Relaxed structures from a DFT study of the reaction SiH3CH3(g) → SiH3* + CH3* (dissociative adsorption; SiH3 goes to the Sn atom and CH3 to the Ge atom) at neighbouring atoms of two dimers in one row (bare Ge and bare Sn) on otherwise H-covered Ge(001)-2×1

They can include metastable forms and reference structures, such as a clean host or a free molecule. Learned potentials proposed many of the starting structures, and made any amorphous part.

A slab (CGe111H52SiSn), relaxed in r2SCAN+rVV10 with the first 64 atoms held:
166
Lattice="16.001 0 0 0 16.001 0 0 0 27.5" pbc="T T F"
H 2 0.829 6
H 6 0.829 6
H 10.001 0.829 6
H 14.001 0.829 6
H 2 3.171 6
H 6 3.171 6
H 10.001 3.171 6
H 14.001 3.171 6
H 2 4.829 6
H 6 4.829 6
H 10.001 4.829 6
H 14.001 4.829 6
H 2 7.171 6
H 6 7.171 6
H 10.001 7.171 6
H 14.001 7.171 6
H 2 8.83 6
H 6 8.83 6
H 10.001 8.83 6
H 14.001 8.83 6
H 2 11.172 6
H 6 11.172 6
H 10.001 11.172 6
H 14.001 11.172 6
H 2 12.83 6
H 6 12.83 6
H 10.001 12.83 6
H 14.001 12.83 6
H 2 15.172 6
H 6 15.172 6
H 10.001 15.172 6
H 14.001 15.172 6
Ge 2 2 7
Ge 6 2 7
Ge 10.001 2 7
Ge 14.001 2 7
Ge 2 6 7
Ge 6 6 7
Ge 10.001 6 7
Ge 14.001 6 7
Ge 2 10.001 7
Ge 6 10.001 7
Ge 10.001 10.001 7
Ge 14.001 10.001 7
Ge 2 14.001 7
Ge 6 14.001 7
Ge 10.001 14.001 7
Ge 14.001 14.001 7
Ge 0 2 8.414
Ge 4 2 8.414
Ge 8.001 2 8.414
Ge 12.001 2 8.414
Ge 0 6 8.414
Ge 4 6 8.414
Ge 8.001 6 8.414
Ge 12.001 6 8.414
Ge 0 10.001 8.414
Ge 4 10.001 8.414
Ge 8.001 10.001 8.414
Ge 12.001 10.001 8.414
Ge 0 14.001 8.414
Ge 4 14.001 8.414
Ge 8.001 14.001 8.414
Ge 12.001 14.001 8.414
Ge 4.036 0.001 9.823
Ge 7.974 -0.001 9.828
Ge 12.027 -0.001 9.828
Ge 15.972 0.001 9.82
Ge 4.023 3.998 9.814
Ge 7.962 4.001 9.817
Ge 12.039 4.002 9.817
Ge 15.972 3.999 9.818
Ge 4.031 8.001 9.819
Ge 7.975 8.004 9.826
Ge 12.041 8.004 9.822
Ge 15.975 8.001 9.819
Ge 4.03 12.003 9.822
Ge 7.959 11.998 9.83
Ge 12.021 11.994 9.837
Ge 15.966 12.002 9.821
Ge 1.999 3.998 11.148
Ge 10 3.979 11.132
Ge 2.003 8.004 11.15
Ge 1.998 12.005 11.145
Ge 2.003 15.999 11.146
Ge 10.012 8.024 11.155
Ge 9.98 12.008 11.176
Ge 10.001 15.973 11.168
Ge 5.987 3.986 11.304
Ge 14.008 3.993 11.314
Ge 6 8.011 11.312
Ge 14.011 8.006 11.317
Ge 5.99 12.019 11.327
Ge 14.002 12.01 11.322
Ge 6.004 15.993 11.323
Ge 14.004 15.999 11.315
Ge 2.003 1.998 12.51
Ge 10.004 1.992 12.509
Ge 2.003 6 12.507
Ge 10.035 6 12.48
Ge 2.005 10.006 12.51
Ge 2.004 14.002 12.513
Ge 10.029 9.999 12.579
Ge 9.983 13.986 12.567
Ge 5.967 5.994 12.744
Ge 6.001 2 12.778
Ge 14.005 1.997 12.778
Ge 14.024 5.996 12.763
Ge 5.991 10.005 12.775
Ge 14.017 10.008 12.776
Ge 6.034 14.013 12.807
Ge 13.993 14.01 12.786
Ge 8.086 5.932 14.009
Ge 0.121 1.997 14.069
Ge 3.884 1.997 14.07
Ge 8.121 2.004 14.064
Ge 11.888 1.988 14.066
Ge 0.125 5.999 14.068
Ge 3.878 5.998 14.075
Ge 11.915 5.984 14.053
Ge 0.125 10.009 14.066
Ge 3.883 10.008 14.073
Ge 11.94 10.082 14.115
Ge 8.054 10.194 14.135
Ge 8.12 13.936 14.148
Ge 0.117 14.002 14.065
Ge 3.894 14.003 14.062
Ge 11.891 13.976 14.094
Ge 8.843 8.049 14.875
Ge 8.739 0.001 15.309
Ge 0.754 3.998 15.329
Ge 3.25 3.995 15.332
Ge 8.781 3.994 15.324
Ge 11.272 3.997 15.324
Ge 0.748 8.004 15.321
Ge 3.241 8.004 15.323
Ge 11.321 8.017 15.273
Ge 0.757 12.007 15.331
Ge 3.254 12.01 15.333
Ge 0.755 15.998 15.33
Ge 3.25 15.996 15.329
Ge 11.239 15.994 15.326
Ge 11.298 12.029 15.457
Sn 8.592 12.055 16.034
H 6.574 7.44 16.66
H 12.185 12.023 16.722
H 0.218 0.001 16.772
H 3.786 0.002 16.772
H 11.776 0.023 16.769
H 8.231 0.05 16.764
H 0.218 4.003 16.771
H 3.787 4.003 16.774
H 11.794 4.015 16.771
H 8.215 4.057 16.752
H 0.217 7.999 16.765
H 3.75 7.994 16.774
H 11.603 7.96 16.785
H 0.219 12 16.771
H 3.791 12.005 16.774
H 6.011 9.744 17.046
Si 6.517 8.509 17.702
H 8.924 9.167 17.73
C 8.208 8.769 18.455
H 5.547 8.081 18.741
H 8.604 7.828 18.844
H 8.152 9.48 19.282

A slab (CGe111H52SiSn), relaxed in r2SCAN+rVV10 with the first 64 atoms held:
166
Lattice="16.001 0 0 0 16.001 0 0 0 27.5" pbc="T T F"
H 2 0.829 6
H 6 0.829 6
H 10.001 0.829 6
H 14.001 0.829 6
H 2 3.171 6
H 6 3.171 6
H 10.001 3.171 6
H 14.001 3.171 6
H 2 4.829 6
H 6 4.829 6
H 10.001 4.829 6
H 14.001 4.829 6
H 2 7.171 6
H 6 7.171 6
H 10.001 7.171 6
H 14.001 7.171 6
H 2 8.83 6
H 6 8.83 6
H 10.001 8.83 6
H 14.001 8.83 6
H 2 11.172 6
H 6 11.172 6
H 10.001 11.172 6
H 14.001 11.172 6
H 2 12.83 6
H 6 12.83 6
H 10.001 12.83 6
H 14.001 12.83 6
H 2 15.172 6
H 6 15.172 6
H 10.001 15.172 6
H 14.001 15.172 6
Ge 2 2 7
Ge 6 2 7
Ge 10.001 2 7
Ge 14.001 2 7
Ge 2 6 7
Ge 6 6 7
Ge 10.001 6 7
Ge 14.001 6 7
Ge 2 10.001 7
Ge 6 10.001 7
Ge 10.001 10.001 7
Ge 14.001 10.001 7
Ge 2 14.001 7
Ge 6 14.001 7
Ge 10.001 14.001 7
Ge 14.001 14.001 7
Ge 0 2 8.414
Ge 4 2 8.414
Ge 8.001 2 8.414
Ge 12.001 2 8.414
Ge 0 6 8.414
Ge 4 6 8.414
Ge 8.001 6 8.414
Ge 12.001 6 8.414
Ge 0 10.001 8.414
Ge 4 10.001 8.414
Ge 8.001 10.001 8.414
Ge 12.001 10.001 8.414
Ge 0 14.001 8.414
Ge 4 14.001 8.414
Ge 8.001 14.001 8.414
Ge 12.001 14.001 8.414
Ge 4.037 0 9.824
Ge 7.975 -0.001 9.829
Ge 15.97 0.001 9.821
Ge 4.025 3.998 9.815
Ge 7.964 4.001 9.818
Ge 12.038 4 9.816
Ge 15.971 3.999 9.818
Ge 4.031 8 9.819
Ge 7.975 8.003 9.825
Ge 12.034 8.003 9.823
Ge 15.973 8 9.819
Ge 4.033 12.003 9.822
Ge 7.963 12 9.828
Ge 12.024 11.998 9.83
Ge 15.967 12.002 9.822
Ge 12.025 15.999 9.829
Ge 1.999 3.996 11.147
Ge 10.002 3.983 11.133
Ge 2.001 8.002 11.149
Ge 2 12.004 11.145
Ge 2.002 15.998 11.146
Ge 10.006 8.026 11.161
Ge 9.989 12.013 11.165
Ge 9.999 15.975 11.174
Ge 5.99 3.987 11.307
Ge 14.005 3.992 11.314
Ge 6.001 8.01 11.312
Ge 14.006 8.005 11.315
Ge 5.993 12.017 11.327
Ge 14 12.01 11.319
Ge 6.005 15.992 11.325
Ge 14.002 15.998 11.316
Ge 2.002 1.996 12.511
Ge 10.002 1.996 12.51
Ge 1.999 5.998 12.506
Ge 10.025 5.997 12.483
Ge 2 10.004 12.51
Ge 2.003 14.001 12.513
Ge 10.011 10.018 12.561
Ge 9.982 13.983 12.569
Ge 5.972 5.994 12.749
Ge 6.002 1.999 12.78
Ge 14.002 1.996 12.778
Ge 14.015 5.996 12.763
Ge 6.002 10.004 12.775
Ge 14.004 10.006 12.773
Ge 6.037 14.009 12.809
Ge 13.99 14.008 12.786
Ge 8.095 5.923 14.013
Ge 0.118 1.996 14.069
Ge 3.884 1.994 14.071
Ge 8.12 1.998 14.068
Ge 11.886 1.987 14.068
Ge 0.118 5.995 14.065
Ge 3.876 5.994 14.072
Ge 11.904 5.982 14.055
Ge 0.115 10.009 14.063
Ge 3.885 10.006 14.067
Ge 11.917 10.078 14.101
Ge 8.079 10.193 14.119
Ge 0.115 14.002 14.065
Ge 3.894 14.002 14.062
Ge 11.889 13.973 14.097
Ge 8.12 13.925 14.157
Ge 8.829 8.037 14.955
Ge 0.75 3.996 15.329
Ge 3.246 3.994 15.331
Ge 8.776 3.986 15.331
Ge 11.268 3.993 15.329
Ge 0.737 8.003 15.316
Ge 3.228 8.001 15.314
Ge 11.32 8.016 15.279
Ge 0.752 12.005 15.33
Ge 3.249 12.008 15.328
Ge 0.754 15.997 15.331
Ge 3.249 15.994 15.331
Ge 8.739 15.995 15.311
Ge 11.239 15.992 15.327
Ge 11.291 12.023 15.455
Sn 8.591 12.034 16.04
H 12.185 12.01 16.717
H 0.217 -0.001 16.773
H 3.784 0 16.774
H 8.232 0.049 16.766
H 11.775 0.024 16.77
H 0.216 4.003 16.773
H 3.781 4.005 16.775
H 8.217 4.048 16.765
H 11.792 4.015 16.775
H 6.288 6.749 16.791
H 0.217 7.997 16.764
H 3.73 7.98 16.77
H 8.351 7.993 16.821
H 11.628 7.969 16.787
H 0.219 11.998 16.773
H 3.787 12 16.772
H 5.878 9.782 16.877
Si 7.041 7.734 17.6
C 6.167 9.349 17.837
H 5.257 9.19 18.421
H 6.799 10.068 18.359
H 7.522 7.119 18.859

A slab (CGe111H52SiSn), relaxed in r2SCAN+rVV10 with the first 64 atoms held:
166
Lattice="16.001 0 0 0 16.001 0 0 0 27.5" pbc="T T F"
H 2 0.829 6
H 6 0.829 6
H 10.001 0.829 6
H 14.001 0.829 6
H 2 3.171 6
H 6 3.171 6
H 10.001 3.171 6
H 14.001 3.171 6
H 2 4.829 6
H 6 4.829 6
H 10.001 4.829 6
H 14.001 4.829 6
H 2 7.171 6
H 6 7.171 6
H 10.001 7.171 6
H 14.001 7.171 6
H 2 8.83 6
H 6 8.83 6
H 10.001 8.83 6
H 14.001 8.83 6
H 2 11.172 6
H 6 11.172 6
H 10.001 11.172 6
H 14.001 11.172 6
H 2 12.83 6
H 6 12.83 6
H 10.001 12.83 6
H 14.001 12.83 6
H 2 15.172 6
H 6 15.172 6
H 10.001 15.172 6
H 14.001 15.172 6
Ge 2 2 7
Ge 6 2 7
Ge 10.001 2 7
Ge 14.001 2 7
Ge 2 6 7
Ge 6 6 7
Ge 10.001 6 7
Ge 14.001 6 7
Ge 2 10.001 7
Ge 6 10.001 7
Ge 10.001 10.001 7
Ge 14.001 10.001 7
Ge 2 14.001 7
Ge 6 14.001 7
Ge 10.001 14.001 7
Ge 14.001 14.001 7
Ge 0 2 8.414
Ge 4 2 8.414
Ge 8.001 2 8.414
Ge 12.001 2 8.414
Ge 0 6 8.414
Ge 4 6 8.414
Ge 8.001 6 8.414
Ge 12.001 6 8.414
Ge 0 10.001 8.414
Ge 4 10.001 8.414
Ge 8.001 10.001 8.414
Ge 12.001 10.001 8.414
Ge 0 14.001 8.414
Ge 4 14.001 8.414
Ge 8.001 14.001 8.414
Ge 12.001 14.001 8.414
Ge 4.036 0 9.824
Ge 7.975 -0.001 9.829
Ge 15.97 0 9.821
Ge 4.025 3.999 9.816
Ge 7.963 4.001 9.819
Ge 12.034 4.001 9.818
Ge 15.97 4 9.819
Ge 4.03 7.999 9.819
Ge 7.974 8.002 9.825
Ge 12.034 8.002 9.823
Ge 15.972 8 9.819
Ge 4.034 12.003 9.821
Ge 7.965 12 9.827
Ge 12.028 12.003 9.824
Ge 15.968 12.002 9.821
Ge 12.024 15.998 9.83
Ge 1.999 3.997 11.148
Ge 9.998 3.987 11.138
Ge 2.001 8.004 11.148
Ge 2 12.006 11.143
Ge 2.002 15.999 11.146
Ge 10.006 8.026 11.159
Ge 9.997 12.019 11.155
Ge 9.999 15.972 11.174
Ge 5.989 3.987 11.309
Ge 14.003 3.992 11.314
Ge 6 8.009 11.312
Ge 14.005 8.006 11.315
Ge 5.994 12.016 11.325
Ge 14.001 12.011 11.317
Ge 6.005 15.99 11.325
Ge 14.002 15.996 11.316
Ge 2.001 1.997 12.512
Ge 10.004 1.994 12.508
Ge 1.996 6 12.506
Ge 10.017 6.002 12.494
Ge 2.002 10.006 12.508
Ge 10.018 10.026 12.541
Ge 2.003 14.001 12.513
Ge 9.979 13.979 12.571
Ge 6.001 1.997 12.779
Ge 14.003 1.995 12.777
Ge 5.97 5.994 12.753
Ge 14.013 5.996 12.762
Ge 6.002 10.002 12.77
Ge 14.004 10.008 12.771
Ge 6.037 14.008 12.81
Ge 13.988 14.006 12.788
Ge 8.087 5.921 14.036
Ge 0.118 1.995 14.069
Ge 3.884 1.994 14.072
Ge 8.121 1.988 14.063
Ge 11.887 1.982 14.067
Ge 0.115 5.997 14.066
Ge 3.872 5.999 14.075
Ge 11.903 5.982 14.057
Ge 0.116 10.012 14.06
Ge 3.886 10.01 14.064
Ge 11.914 10.081 14.092
Ge 8.093 10.189 14.085
Ge 0.114 14.001 14.064
Ge 3.894 14.002 14.061
Ge 11.885 13.967 14.1
Ge 8.117 13.913 14.163
Ge 8.833 8.044 14.954
Ge 0.747 3.997 15.329
Ge 3.243 3.994 15.331
Ge 8.781 3.97 15.33
Ge 11.273 3.989 15.327
Ge 0.734 8.006 15.314
Ge 3.225 8.011 15.314
Ge 11.323 8.02 15.275
Ge 0.754 12.005 15.329
Ge 3.251 12.008 15.328
Ge 0.753 15.996 15.331
Ge 3.248 15.994 15.331
Ge 8.738 15.987 15.311
Ge 11.238 15.988 15.327
Ge 11.279 12.016 15.458
Sn 8.573 12.001 16.034
H 6.059 6.051 16.638
H 6.186 9.113 16.712
H 12.176 11.999 16.717
H 0.216 -0.001 16.773
H 3.783 0 16.774
H 11.773 0.024 16.771
H 8.231 0.05 16.765
H 0.213 4.004 16.773
H 3.78 4.008 16.775
H 8.231 4.006 16.767
H 11.794 4.01 16.774
H 0.214 8.001 16.762
H 3.721 8.01 16.773
H 11.636 7.981 16.781
H 8.351 8.052 16.814
H 0.218 11.997 16.771
H 3.79 11.997 16.771
Si 6.978 8.165 17.523
C 6.254 6.462 17.632
H 6.925 5.782 18.159
H 5.304 6.497 18.17
H 7.325 8.745 18.842
